unmodified tungsten (110), ordered monolayer of the sulfonic acid C10H5F17O3S (R-SO3H → RSO3* + ½ H2, R = 1H,1H,2H,2H-perfluorodecyl), 2.83 molecules per square nanometre, with 1 in the computational cell by rev-vdW-DF2 (remark: this kind of calculation missed its lab check) => film thickness from the topmost atom of the uncoated substrate to the topmost atom of the monolayer, ignoring hydrogen 13.0 Å
iPrOH adsorbed on α-cristobalite SiO2(101) with 4.9 Si-CH3 per nm², 0.61 intact molecules per nm² by ωB97M-V//r²SCAN+rVV10 (remark: not checked against measurements) => E$_{ad}$ (negative values indicate attraction to the surface) -0.47 eV
amorphous In-Ga-Zn-O (In:Ga:Zn = 2:1:1), O atom (bonded to 1 In, 1 Ga and 1 Zn; 2.47 Å from the defect) at an O vacancy holding one H (charge -1; as H on metal; the missing O was bonded to 2 Ga and 1 Zn; nearest metals Ga at 1.7 Å, Ga at 1.9 Å, Zn at 2.4 Å, Ga at 2.6 Å and Ga at 3.7 Å) by HSE06 on r²SCAN geometries (remark: such values missed their lab check; a learned potential made the glass; the structure isn't a minimum in HSE06; metals trap two of the electrons, and in HSE06 such forms are almost never as stable as charge +1) => nuclear quadrupole coupling constant C_Q of ¹⁷O 5.33 MHz
indium monophosphide (InP) in No. 216, tensile loading in the [100] direction, uniaxial stress state by r2SCAN (remark: on a k-mesh that may miss the band edges) => calculated energy gap E$_{g}$ at tensile strain ε = 12.5% 0.29 eV, calculated energy gap E$_{g}$ at tensile strain ε = 15% 0.00 eV, calculated energy gap E$_{g}$ at tensile strain ε = 17.5% 0.00 eV, calculated energy gap E$_{g}$ at tensile strain ε = 20% 0.00 eV, calculated energy gap E$_{g}$ at tensile strain ε = 22.5% 0.00 eV, calculated energy gap E$_{g}$ at tensile strain ε = 25% 0.00 eV
F⁻ attack on Ge(OH)$_{3}$-H in water with cleavage of the Ge–H bond, associative attack at 1 molar etchant, with 3 more water molecules included explicitly by LC-ωPBE-D3(BJ)/SMD//B3LYP-D4 (remark: this method missed its lab check; the change with temperature is unreliable; ωB97M-V's barriers for Ge and SiGe are far above those from measured etch rates) => log10 of the reaction rate per bond in 1/s from the Eyring equation at 80 °C with 1 M etchant -12.0
the gas-phase dissociative ionization e⁻ + MoOClBr → MoClBr + O⁺ + 2 e⁻ by PBE0-D3(BJ)//ωB97X-D3(BJ) (remark: not checked against measurements) => thermodynamic threshold energy at 0 K 20.26 eV
amorphous In-Ga-Zn oxide (In:Ga:Zn = 2:2:1), O atom (bonded to 3 In and 1 Zn; to 3 In without the defect; 3.36 Å from the defect) at interstitial H (charge -1; as a hydroxyl; nearest metals Zn at 2.4 Å, Zn at 2.5 Å, In at 2.8 Å, In at 2.9 Å and In at 2.9 Å) by r2SCAN (remark: such values missed their lab check; a learned potential made the glass; metals trap two of the electrons, and in HSE06 such forms are almost never as stable as charge +1; includes a lasting rearrangement of the glass) => nuclear quadrupole coupling constant C_Q of ¹⁷O 2.99 MHz, η$_{Q}$ 0.58
SrPdSi in No. 198, r2SCAN-relaxed structure by HSE06 => ρ₀ × λ, isotropic constant electron mean free path 41.1 ×10⁻¹⁶ Ω m²
low-density a-InGaZnO$_{4}$ (ρ = 5.24 g/cm³), In atom (bonded to 6 O at 2.12 to 2.36 Å), defect-free quenched configuration #2 by r²SCAN with semicore states (remark: such values missed their lab check, which had only other elements; a learned potential made the glass) => ¹¹⁵In quadrupolar coupling constant C_Q 129 MHz
hexagonal lanthanum sesquioxide, Mn substituting for La (Mn$_\text{La}$), total spin moment of 2 μB in the +4 charge state and 1 μB in the +3 charge state by HSE06 (remark: the spin is unsure; may be a broken-symmetry spin state; the host also self-traps holes; such energies were too low in their lab check) => vertical photoionisation energy for hole release from charge state +4 1.58 eV
Hf dopant on the Zr site at the 180° (110) domain wall in orthorhombic Pca2_1 Hf$_{0.5}$Zr$_{0.5}$O$_{2}$, with the tetragonal pattern reversed and the polar layers in register, cations ordered in planes that alternate along c, charge 0, defect at (0.5, 0, 0.5) of the non-polar parent's cell, one defect per 74 Å² of wall by LDA on r²SCAN+rVV10 geometries (remark: not checked against measurements) => binding energy of the defect to the domain wall, positive for attraction 0.006 eV, magnitude of the defect energy difference between the two domains 0.000 eV
chlorine on Ru sites in the RuAl(110) / Ta-terminated WC-type TaN(0001) coincidence interface, solute replacing Ru, d = 0.5 Å from the interface plane, solute density 1/1.51 nm⁻², coincidence cell 6:10, twist 24.7°, ε(TaN) = 1.6%, -0.5% by r2SCAN (remark: not checked against measurements; an idealized interface, with no sites tried inside the TaN) => energy of the segregated solute minus that of the solute on a substitutional site in bulk RuAl -0.36 eV